DFT results

When Cs2BaSnI6 (P4/m) (-0.5% biaxial strain in the (001) plane) is calculated with DFT (PBEsol), the computed band gap E_g is 1.49 eV.

When In2Ga3AlAs6 (indium gallium aluminum arsenide) (Cm, No. 8) is calculated with DFT (PBEsol), the computed band gap E_g is 0.18 eV.

When NbMoS4 (Cm) is calculated with rev-vdW-DF2, the computed band gap E_g is 0.00 eV.

When zinc-blende ZnSe (F-43m) is calculated with GW (G₀W₀@PBE), the computed band gap E_g is 2.11 eV. In the lab, ZnSe (F-43m) shows a band gap of 2.58 eV (sphalerite, at Γ).

We ran PBE+D3 on InAlO3 (indium aluminum oxide) (R3c, No. 161) and found that its computed band gap E_g is 2.36 eV.

When InGa3O6 (Cm) (+0.5% biaxial strain in the (001) plane) is calculated with HSE06@PBE, the computed band gap E_g is 3.23 eV. In the lab, (In0.25Ga0.75)2O3 (alloy) shows a band gap of 4.55 eV (PLD film).

When AlGa2P2Sb (Imm2, No. 44) is calculated with DFT (PBE), the computed band gap E_g is 0.68 eV.

We ran HSE06@PBE on Cs2Pt3S2Se2 (Fmm2) (-2% biaxial strain in the (001) plane) and found that its computed band gap E_g is 2.35 eV.